crystal; symmetry; functional; result
MgAu6In; Amm2; r2SCAN; "real part of the relative permittivity at 633 nm -15; imaginary relative permittivity (2nk) at 633 nm 6.1"
BaZn3In2O7; P63mc; r2SCAN; "DOS effective mass m_d* of the conduction band 0.22 m₀; effective DOS N_c (T = 300 K) 2.6e+18 per cm³; ΔE to next CB 2.12 eV; hole effective mass 2.8 m₀; hole DOS effective mass 6.7 m₀; effective density of states in the valence band at 300 K 4.4e+20 per cm³"
CsMnIn2Cl5; I4/mcm; r²SCAN+U+rVV10 shifted to the HSE06 gap; "energy at which direct absorption first reaches 1 per micrometre 3.38 eV; calculated optical absorption onset relative to E_g 0.04 eV; energy at which direct absorption first reaches 10 per micrometre 4.13 eV; linear absorption coefficient (direct transitions, 589 nm) 0.00 per μm; theoretical maximum power conversion efficiency of a 0.5 μm thick solar cell from direct absorption 1.8 %"
Ca3MgZn3; C2/m; r2SCAN; "Drude plasma energy ħΩ_p 3.99 eV; rms electron group velocity at E_F 4.79 ×10⁵ m/s; ρλ 16.4 ×10⁻¹⁶ Ω m²; smallest intraband plasma frequency 3.33 eV; highest plasma frequency ω_p in any direction 4.67 eV; resistivity × MFP along the best axis 13.1 ×10⁻¹⁶ Ω m²"